SnAlW<sub>3</sub>Nb<sub>3</sub> (space group R3, rhombohedral); GGA-PBEsol; K<sub>0</sub>: 218 GPa
Ba2SrCaC4O12 (space group Pm); MACE-MPA-0+D3(BJ) (machine-learned potential); K<sub>0</sub>: 56 GPa
V<sub>3</sub>ZrC<sub>4</sub> (space group Pm-3m, cubic); WC; K<sub>0</sub>: 281 GPa
Ti<sub>3</sub>S<sub>3</sub>Se<sub>2</sub>Te (space group P3m1, trigonal); rVV10; K<sub>0</sub>: 38 GPa